Simulation summary

LaScPd2 in R-3m | DFT-r2SCAN | unscreened intraband plasma energy: 3.94 eV | minimum Drude plasma frequency over polarization directions: 3.30 eV | first (lowest) plasmon energy: 10.66 eV | plasmonic figure of merit −ε′/ε″ at 633 nm: 0.37 | solar absorptance of an opaque sample: 44 % | T_lum (film thickness 10 nm): 35 %